Within r2SCAN+rVV10, Ag2SiSe3 (P1) is found to have a magnetic moment per atom of 0.0 Bohr magnetons per atom.
BeY2BaO5 (I4/mcm) was studied in r²SCAN, where its shear modulus equals 94 GPa and its E-modulus equals 235 GPa.